Relaxed structures from a DFT study of interstitial As at the Frank partial of interstitial type in Si (Fd-3m)

They can include metastable forms and reference structures, such as a clean host or a free molecule. Learned potentials proposed many of the starting structures, and made any amorphous part.

The defect in the dipole's cell (AsSi624, charge -1), relaxed in r2SCAN:
625
Lattice="20.0514 -20.3168 -0.0005 20.2121 20.3168 -0.0013 0 0 15.3992" pbc="T T T"
Si 25.353 -12.409 0.019
Si 18.649 -9.761 0.016
Si 14.122 -9.151 -0.001
Si 20.897 -9.017 0.038
Si 14.141 -6.761 0.04
Si 18.804 9.021 0.036
Si 21.049 9.78 0.011
Si 14.34 12.388 0.02
Si 25.369 -10.07 0.057
Si 27.655 -9.55 0.102
Si 27.653 -7.176 0.116
Si 20.926 -6.666 0.08
Si 29.931 -6.644 0.103
Si 23.205 -5.985 0.103
Si 16.376 -5.894 0.066
Si 29.958 -4.28 0.12
Si 23.258 -3.607 0.148
Si 16.392 -3.515 0.118
Si 11.806 -2.803 0.118
Si 18.671 -2.738 0.13
Si 21.055 2.754 0.13
Si 27.895 2.874 0.118
Si 23.335 3.54 0.123
Si 16.462 3.6 0.14
Si 23.333 5.932 0.055
Si 16.504 5.976 0.099
Si 9.781 6.549 0.132
Si 18.782 6.669 0.075
Si 12.048 7.125 0.119
Si 12.046 9.503 0.101
Si 14.328 10.045 0.057
Si 25.548 -2.909 0.182
Si 18.728 -0.365 0.196
Si 21.005 0.378 0.201
Si 14.175 2.889 0.168
Si 9.759 4.156 0.176
Si 25.551 -0.487 0.32
Si 14.184 0.471 0.281
Si 11.921 -0.293 0.426
Si 27.79 0.284 0.609
Si 8.295 -1.329 1.47
Si 31.357 1.36 1.523
Si 6.007 -1.128 1.593
Si 33.644 1.139 1.608
Si 35.821 -1.948 1.741
Si 33.705 -1.126 1.685
Si 5.947 1.131 1.65
Si 3.836 1.957 1.737
Si 37.792 1.976 1.735
Si 22.077 18.359 1.73
Si 19.928 19.162 1.75
Si 19.729 -19.145 1.75
Si 17.546 -15.999 1.834
Si 6.385 -4.749 1.837
Si 8.506 -3.622 1.838
Si 31.165 3.682 1.837
Si 33.29 4.799 1.835
Si 22.125 16.02 1.832
Si 24.113 -16.063 1.868
Si 19.742 -15.21 1.852
Si 26.441 -13.261 1.944
Si 13.085 -13.187 1.857
Si 19.744 -12.881 1.895
Si 15.266 -12.222 1.881
Si 21.978 -12.16 1.917
Si 15.276 -9.864 1.92
Si 10.817 -9.531 1.88
Si 17.504 -9.017 1.943
Si 10.863 -7.162 1.879
Si 33.331 -4.749 1.9
Si 35.622 -4.25 1.87
Si 26.668 3.854 1.93
Si 6.359 4.734 1.898
Si 26.683 6.232 1.872
Si 28.845 7.3 1.858
Si 22.199 9.046 1.939
Si 28.892 9.658 1.868
Si 24.42 9.923 1.912
Si 17.707 12.153 1.918
Si 24.428 12.275 1.88
Si 19.939 12.889 1.894
Si 13.256 13.242 1.944
Si 26.615 13.245 1.859
Si 19.932 15.221 1.852
Si 28.743 -10.461 2.032
Si 21.999 -9.829 1.96
Si 24.275 -9.216 1.984
Si 31.01 -7.533 2.038
Si 24.294 -6.861 2.022
Si 17.523 -6.655 1.986
Si 26.575 -6.264 2.049
Si 12.987 -6.012 1.967
Si 19.785 -5.887 2.007
Si 12.976 -3.582 2.033
Si 19.822 -3.521 2.05
Si 19.895 3.532 2.047
Si 19.925 5.897 2.004
Si 13.116 6.196 2.047
Si 22.185 6.683 1.979
Si 15.395 6.82 2.021
Si 8.695 7.48 2.042
Si 15.416 9.183 1.985
Si 17.689 9.818 1.959
Si 10.963 10.413 2.031
Si 26.622 -3.876 2.082
Si 28.95 -3.42 2.092
Si 22.109 -2.797 2.071
Si 15.238 -2.731 2.05
Si 22.15 -0.411 2.135
Si 17.584 0.422 2.126
Si 17.608 2.798 2.067
Si 24.5 2.769 2.06
Si 10.796 3.151 2.136
Si 13.077 3.792 2.083
Si 15.316 -0.338 2.178
Si 24.422 0.347 2.2
Si 28.869 -1.095 2.395
Si 10.881 0.717 2.427
As 28.342 1.53 3.125
Si 8.825 -0.063 3.333
Si 30.77 0.03 3.327
Si 5.028 -1.915 3.541
Si 32.505 -1.605 3.606
Si 2.872 -1.152 3.645
Si 36.783 1.169 3.649
Si 7.148 1.598 3.57
Si 34.626 1.934 3.551
Si 20.746 -18.344 3.679
Si 36.826 -1.146 3.664
Si 2.834 1.159 3.661
Si 34.492 4.228 3.747
Si 18.915 18.358 3.678
Si 20.821 -16.003 3.773
Si 23.039 -15.269 3.796
Si 16.449 -15.233 3.764
Si 23.072 -12.958 3.84
Si 16.42 -12.911 3.805
Si 18.632 -12.111 3.824
Si 11.98 -10.158 3.81
Si 14.137 -9.127 3.85
Si 7.575 -7.675 3.792
Si 9.713 -6.52 3.799
Si 5.179 -4.202 3.753
Si 9.731 -4.134 3.787
Si 32.258 -3.899 3.825
Si 7.445 3.88 3.82
Si 30.029 4.441 3.772
Si 30.045 6.756 3.787
Si 32.172 7.822 3.784
Si 25.579 9.223 3.843
Si 27.745 10.282 3.807
Si 21.051 12.121 3.822
Si 23.26 12.941 3.802
Si 16.616 12.955 3.84
Si 16.641 15.269 3.797
Si 23.221 15.26 3.763
Si 18.854 16.015 3.773
Si 25.353 -12.408 3.871
Si 25.369 -10.07 3.91
Si 18.637 -9.773 3.867
Si 20.883 -9.037 3.889
Si 14.148 -6.745 3.89
Si 20.903 -6.693 3.93
Si 16.381 -5.887 3.916
Si 27.829 3.583 3.935
Si 23.339 5.93 3.907
Si 16.504 5.977 3.949
Si 18.782 6.67 3.926
Si 25.563 6.838 3.867
Si 18.804 9.022 3.886
Si 21.05 9.78 3.862
Si 14.328 10.045 3.909
Si 14.34 12.388 3.872
Si 27.656 -9.551 3.957
Si 27.657 -7.176 3.974
Si 29.934 -6.637 3.999
Si 23.175 -6.032 3.951
Si 29.962 -4.27 4.049
Si 23.207 -3.673 3.989
Si 16.395 -3.511 3.968
Si 25.478 -3.013 4.017
Si 11.806 -2.804 3.969
Si 18.672 -2.736 3.98
Si 18.724 -0.365 4.045
Si 20.999 0.377 4.044
Si 21.048 2.751 3.977
Si 14.174 2.89 4.018
Si 23.32 3.546 3.957
Si 16.461 3.601 3.99
Si 9.759 4.156 4.027
Si 9.781 6.549 3.983
Si 12.048 7.125 3.97
Si 12.046 9.502 3.954
Si 25.446 -0.629 4.145
Si 14.183 0.471 4.131
Si 11.921 -0.293 4.276
Si 27.752 -0.337 4.318
Si 8.294 -1.329 5.32
Si 31.336 1.337 5.29
Si 6.007 -1.128 5.443
Si 33.63 1.139 5.447
Si 33.728 -1.126 5.513
Si 5.947 1.132 5.5
Si 19.731 -19.145 5.6
Si 35.839 -1.949 5.596
Si 3.835 1.957 5.586
Si 37.795 1.977 5.581
Si 22.076 18.36 5.579
Si 19.927 19.162 5.599
Si 24.113 -16.063 5.718
Si 17.548 -15.997 5.682
Si 19.743 -15.208 5.702
Si 13.076 -13.198 5.709
Si 19.746 -12.879 5.746
Si 15.26 -12.229 5.735
Si 10.814 -9.542 5.738
Si 10.861 -7.17 5.736
Si 6.385 -4.748 5.688
Si 35.623 -4.251 5.721
Si 8.506 -3.622 5.688
Si 31.156 3.658 5.652
Si 6.359 4.734 5.748
Si 33.285 4.785 5.676
Si 28.843 7.273 5.736
Si 28.886 9.641 5.742
Si 24.428 12.274 5.731
Si 19.938 12.89 5.744
Si 26.614 13.246 5.711
Si 19.932 15.221 5.702
Si 22.124 16.021 5.682
Si 26.441 -13.261 5.795
Si 21.981 -12.156 5.769
Si 15.272 -9.869 5.773
Si 22.004 -9.824 5.811
Si 24.281 -9.207 5.839
Si 17.5 -9.02 5.796
Si 17.521 -6.657 5.839
Si 12.985 -6.017 5.82
Si 33.333 -4.752 5.752
Si 26.696 6.149 5.837
Si 22.186 6.68 5.83
Si 22.199 9.044 5.791
Si 15.416 9.183 5.836
Si 17.689 9.817 5.809
Si 24.421 9.921 5.767
Si 17.707 12.153 5.768
Si 13.258 13.24 5.801
Si 28.744 -10.462 5.886
Si 31.015 -7.546 5.907
Si 24.302 -6.849 5.875
Si 26.586 -6.246 5.904
Si 19.782 -5.889 5.859
Si 26.615 -3.848 5.942
Si 12.975 -3.585 5.885
Si 19.819 -3.523 5.902
Si 22.107 -2.801 5.918
Si 15.237 -2.733 5.901
Si 24.471 2.749 5.881
Si 17.606 2.797 5.918
Si 19.894 3.53 5.897
Si 26.676 3.734 5.945
Si 13.077 3.791 5.934
Si 19.926 5.896 5.853
Si 13.116 6.195 5.898
Si 15.395 6.82 5.871
Si 8.695 7.479 5.894
Si 10.965 10.404 5.89
Si 28.916 -3.289 6.027
Si 22.138 -0.416 5.976
Si 15.315 -0.34 6.028
Si 24.41 0.333 6.029
Si 17.581 0.421 5.976
Si 10.796 3.151 5.986
Si 10.881 0.717 6.277
Si 28.856 -0.902 6.371
Si 8.825 -0.062 7.183
Si 30.868 0.066 7.179
Si 5.026 -1.914 7.391
Si 32.542 -1.596 7.44
Si 7.149 1.599 7.419
Si 34.623 1.937 7.388
Si 20.745 -18.343 7.529
Si 2.87 -1.149 7.494
Si 36.834 -1.142 7.518
Si 2.833 1.161 7.511
Si 36.782 1.172 7.493
Si 18.92 18.359 7.531
Si 20.822 -16.002 7.623
Si 23.04 -15.268 7.646
Si 16.452 -15.229 7.612
Si 7.572 -7.67 7.646
Si 5.178 -4.201 7.603
Si 9.73 -4.133 7.638
Si 29.967 4.181 7.618
Si 34.493 4.232 7.592
Si 29.989 6.577 7.64
Si 32.123 7.733 7.639
Si 16.642 15.27 7.648
Si 23.221 15.261 7.612
Si 18.854 16.016 7.623
Si 23.074 -12.956 7.691
Si 16.426 -12.906 7.655
Si 25.355 -12.405 7.722
Si 18.639 -12.102 7.675
Si 11.957 -10.219 7.661
Si 18.648 -9.761 7.717
Si 14.118 -9.157 7.701
Si 20.897 -9.017 7.739
Si 14.138 -6.766 7.741
Si 9.711 -6.519 7.651
Si 32.248 -3.887 7.671
Si 7.445 3.88 7.67
Si 18.804 9.021 7.736
Si 25.569 9.239 7.708
Si 21.049 9.779 7.712
Si 27.739 10.289 7.667
Si 21.051 12.12 7.672
Si 14.341 12.387 7.725
Si 23.258 12.942 7.652
Si 16.617 12.955 7.691
Si 25.373 -10.065 7.762
Si 27.659 -9.544 7.808
Si 27.659 -7.167 7.828
Si 20.925 -6.666 7.78
Si 23.204 -5.983 7.802
Si 16.373 -5.898 7.768
Si 23.249 -3.606 7.843
Si 16.39 -3.518 7.819
Si 11.806 -2.805 7.82
Si 18.668 -2.741 7.831
Si 21.047 2.75 7.826
Si 27.908 2.83 7.792
Si 23.326 3.531 7.809
Si 16.461 3.6 7.84
Si 23.335 5.922 7.758
Si 16.504 5.975 7.799
Si 9.781 6.549 7.834
Si 18.782 6.669 7.775
Si 25.547 6.86 7.752
Si 12.049 7.122 7.822
Si 12.048 9.498 7.81
Si 14.328 10.044 7.761
Si 29.934 -6.619 7.852
Si 29.95 -4.24 7.914
Si 25.536 -2.906 7.872
Si 18.721 -0.368 7.894
Si 20.997 0.374 7.894
Si 14.174 2.888 7.867
Si 9.76 4.155 7.877
Si 25.528 -0.48 7.986
Si 14.184 0.47 7.981
Si 11.921 -0.294 8.127
Si 27.792 0.269 8.124
Si 8.294 -1.328 9.17
Si 31.372 1.343 9.177
Si 6.006 -1.126 9.292
Si 5.947 1.133 9.349
Si 33.661 1.148 9.302
Si 19.727 -19.142 9.449
Si 35.838 -1.947 9.445
Si 33.729 -1.115 9.373
Si 3.835 1.958 9.436
Si 37.789 1.98 9.43
Si 22.075 18.365 9.429
Si 17.548 -15.994 9.532
Si 6.382 -4.744 9.539
Si 8.504 -3.62 9.539
Si 31.179 3.649 9.525
Si 33.297 4.783 9.531
Si 22.121 16.027 9.528
Si 19.926 19.165 9.452
Si 24.113 -16.062 9.568
Si 19.745 -15.205 9.551
Si 26.443 -13.26 9.645
Si 13.076 -13.204 9.561
Si 19.75 -12.874 9.595
Si 15.26 -12.229 9.583
Si 21.986 -12.149 9.618
Si 15.273 -9.871 9.622
Si 10.811 -9.561 9.585
Si 17.502 -9.018 9.645
Si 10.859 -7.182 9.584
Si 33.33 -4.74 9.6
Si 35.623 -4.249 9.57
Si 6.359 4.735 9.598
Si 26.719 6.066 9.649
Si 28.841 7.229 9.576
Si 22.196 9.041 9.64
Si 28.888 9.61 9.582
Si 24.412 9.933 9.623
Si 17.707 12.153 9.618
Si 24.422 12.284 9.585
Si 19.937 12.891 9.592
Si 13.257 13.249 9.649
Si 26.61 13.25 9.563
Si 19.932 15.222 9.551
Si 28.746 -10.458 9.735
Si 22.011 -9.814 9.661
Si 24.287 -9.191 9.687
Si 24.312 -6.828 9.724
Si 17.523 -6.657 9.688
Si 12.982 -6.025 9.669
Si 19.786 -5.884 9.708
Si 12.974 -3.59 9.735
Si 24.48 2.749 9.744
Si 19.895 3.528 9.749
Si 26.738 3.614 9.716
Si 19.923 5.894 9.704
Si 13.117 6.189 9.747
Si 22.184 6.675 9.681
Si 15.395 6.818 9.721
Si 8.697 7.482 9.743
Si 15.417 9.181 9.686
Si 17.689 9.817 9.658
Si 10.965 10.412 9.739
Si 31.013 -7.532 9.757
Si 26.594 -6.215 9.752
Si 26.63 -3.805 9.792
Si 19.822 -3.52 9.752
Si 28.908 -3.169 9.847
Si 22.111 -2.792 9.772
Si 15.236 -2.736 9.751
Si 22.138 -0.413 9.828
Si 17.584 0.419 9.828
Si 17.607 2.795 9.768
Si 10.797 3.15 9.836
Si 13.078 3.788 9.783
Si 15.315 -0.342 9.879
Si 24.405 0.348 9.884
Si 10.881 0.716 10.127
Si 28.811 -0.718 10.15
Si 8.824 -0.061 11.032
Si 30.855 0.082 11.053
Si 5.027 -1.908 11.24
Si 32.527 -1.586 11.293
Si 2.87 -1.149 11.345
Si 36.788 1.172 11.348
Si 7.147 1.599 11.269
Si 34.631 1.938 11.256
Si 20.743 -18.34 11.378
Si 36.827 -1.142 11.372
Si 2.831 1.161 11.36
Si 18.915 18.359 11.383
Si 20.822 -15.999 11.472
Si 23.041 -15.265 11.495
Si 16.455 -15.228 11.463
Si 23.076 -12.953 11.54
Si 16.426 -12.905 11.504
Si 18.64 -12.1 11.523
Si 11.956 -10.223 11.511
Si 14.118 -9.159 11.549
Si 9.71 -6.525 11.497
Si 5.175 -4.194 11.451
Si 9.729 -4.136 11.485
Si 32.247 -3.877 11.522
Si 7.445 3.879 11.519
Si 29.964 4.176 11.477
Si 34.498 4.232 11.451
Si 29.985 6.571 11.493
Si 32.121 7.729 11.489
Si 25.578 9.212 11.535
Si 27.742 10.273 11.505
Si 21.048 12.122 11.52
Si 27.785 12.636 11.487
Si 16.618 12.956 11.54
Si 23.248 12.96 11.495
Si 16.643 15.271 11.497
Si 23.215 15.274 11.459
Si 18.856 16.016 11.472
Si 25.357 -12.4 11.569
Si 25.375 -10.058 11.609
Si 18.65 -9.759 11.566
Si 20.899 -9.013 11.588
Si 14.139 -6.767 11.59
Si 20.928 -6.661 11.63
Si 16.375 -5.897 11.616
Si 23.337 5.919 11.608
Si 16.502 5.974 11.648
Si 18.779 6.669 11.625
Si 25.564 6.817 11.568
Si 18.801 9.021 11.585
Si 21.045 9.779 11.56
Si 14.329 10.046 11.608
Si 14.342 12.391 11.572
Si 27.662 -9.534 11.654
Si 27.66 -7.153 11.672
Si 29.925 -6.576 11.682
Si 23.208 -5.975 11.652
Si 29.938 -4.175 11.738
Si 23.256 -3.598 11.695
Si 16.392 -3.518 11.669
Si 25.542 -2.889 11.727
Si 11.805 -2.807 11.669
Si 18.672 -2.739 11.682
Si 18.728 -0.367 11.746
Si 21.051 2.75 11.677
Si 27.89 2.845 11.667
Si 14.175 2.887 11.718
Si 23.329 3.534 11.667
Si 16.462 3.599 11.69
Si 9.759 4.155 11.726
Si 9.782 6.548 11.682
Si 12.05 7.117 11.668
Si 12.05 9.491 11.651
Si 25.53 -0.461 11.843
Si 21.007 0.376 11.751
Si 14.183 0.469 11.831
Si 11.92 -0.295 11.976
Si 27.783 0.312 12.009
Si 8.295 -1.327 13.018
Si 31.363 1.355 13.048
Si 6.007 -1.126 13.143
Si 33.707 -1.115 13.235
Si 5.946 1.133 13.2
Si 33.652 1.149 13.163
Si 19.73 -19.143 13.299
Si 35.821 -1.944 13.296
Si 3.834 1.957 13.286
Si 37.795 1.981 13.283
Si 22.076 18.363 13.281
Si 19.927 19.164 13.301
Si 24.112 -16.063 13.417
Si 17.549 -15.994 13.384
Si 19.745 -15.205 13.402
Si 13.079 -13.2 13.411
Si 19.751 -12.874 13.444
Si 15.261 -12.227 13.432
Si 10.812 -9.557 13.434
Si 10.86 -7.179 13.431
Si 6.383 -4.743 13.382
Si 33.333 -4.739 13.448
Si 35.624 -4.248 13.418
Si 8.505 -3.619 13.385
Si 31.178 3.663 13.387
Si 6.359 4.734 13.447
Si 33.298 4.788 13.385
Si 28.842 7.239 13.428
Si 28.889 9.617 13.428
Si 24.406 9.946 13.438
Si 24.42 12.293 13.414
Si 19.938 12.89 13.443
Si 26.61 13.253 13.402
Si 19.932 15.222 13.402
Si 22.122 16.024 13.383
Si 26.441 -13.261 13.493
Si 21.986 -12.149 13.467
Si 15.275 -9.869 13.471
Si 22.011 -9.815 13.51
Si 24.287 -9.192 13.535
Si 17.503 -9.017 13.494
Si 17.525 -6.655 13.537
Si 12.983 -6.023 13.517
Si 26.711 6.092 13.497
Si 22.181 6.679 13.526
Si 22.195 9.045 13.485
Si 15.416 9.182 13.534
Si 17.689 9.817 13.509
Si 17.707 12.153 13.468
Si 13.256 13.249 13.495
Si 28.744 -10.461 13.58
Si 31.013 -7.544 13.572
Si 24.313 -6.829 13.573
Si 26.594 -6.215 13.6
Si 19.788 -5.883 13.558
Si 26.638 -3.806 13.64
Si 12.974 -3.588 13.583
Si 19.827 -3.518 13.602
Si 22.118 -2.788 13.626
Si 15.236 -2.735 13.6
Si 17.609 2.796 13.618
Si 24.49 2.759 13.602
Si 19.898 3.529 13.599
Si 26.735 3.658 13.579
Si 13.078 3.79 13.633
Si 19.922 5.895 13.551
Si 13.117 6.193 13.598
Si 15.395 6.819 13.57
Si 8.696 7.48 13.591
Si 10.965 10.405 13.571
Si 28.913 -3.153 13.696
Si 22.154 -0.408 13.688
Si 15.316 -0.341 13.728
Si 17.584 0.42 13.677
Si 10.796 3.15 13.685
Si 24.427 0.354 13.758
Si 10.881 0.717 13.976
Si 28.763 -0.704 14.052
Si 8.825 -0.062 14.882
Si 30.826 0.095 14.919
Si 5.028 -1.915 15.09
Si 7.148 1.599 15.119
Si 34.63 1.939 15.111
Si 20.745 -18.343 15.229
Si 32.496 -1.585 15.154
Si 2.872 -1.15 15.196
Si 36.826 -1.143 15.218
Si 2.833 1.16 15.211
Si 36.786 1.171 15.197
Si 18.914 18.358 15.23
Si 20.821 -16.003 15.322
Si 23.039 -15.269 15.345
Si 16.453 -15.228 15.314
Si 7.572 -7.664 15.332
Si 9.711 -6.515 15.343
Si 5.179 -4.202 15.302
Si 9.73 -4.13 15.333
Si 29.953 4.211 15.327
Si 34.495 4.234 15.305
Si 29.999 6.596 15.344
Si 32.128 7.748 15.336
Si 27.739 10.298 15.344
Si 23.26 12.94 15.349
Si 16.641 15.271 15.347
Si 23.221 15.259 15.311
Si 18.854 16.015 15.322
Si 23.072 -12.958 15.389
Si 16.428 -12.905 15.353
Si 18.64 -12.101 15.372
Si 11.962 -10.208 15.361
Si 32.252 -3.887 15.37
Si 7.445 3.881 15.369
Si 25.526 6.908 15.367
Si 25.558 9.27 15.359
Si 21.051 12.121 15.371
Si 16.616 12.956 15.39
